GaMg3As3 (Pnma, orthorhombic) by r2SCAN -> mean electron mass 0.30 m_e
TiRb2TeO6 (R3, rhombohedral) by r2SCAN -> mean electron mass 0.99 m_e
ULaRb2Se4 (P2/m, monoclinic) by r²SCAN+rVV10 -> mean electron mass 0.63 m_e
TlC4O2F2 (P-1, triclinic) by r2SCAN -> mean electron mass 1.20 m_e